Q: What does r²SCAN give for Ir on Ca's site in CaF2 [Fm-3m] (remark: this charge state isn't settled)?
A: The shortest Ir–F separation, defect charge +3 is 2.02 angstrom, the displacement of Ir from the lattice site in charge state +3 is 0.00 angstrom, the shortest Ir–F separation, defect charge +2 is 2.01 angstrom, the displacement of Ir from the lattice site in charge state +2 is 0.00 angstrom, the shortest Ir–F separation, defect charge +1 is 2.05 angstrom and the displacement of Ir from the lattice site in charge state +1 is 0.00 angstrom.